First-principles data

Formula, Symmetry, Theory, States at Fermi level with spin-orbit coupling [per eV per atom]
orthorhombic Pb4La5, "Pnma, no. 62", r2SCAN, 0.42
YFeSn2, P-1, r2SCAN, 0.28
orthorhombic La5Ge2Bi2, "Cmce, no. 64", r²SCAN+rVV10, 0.72
Sr4PtAsO, I4mm, r²SCAN+rVV10, 0.39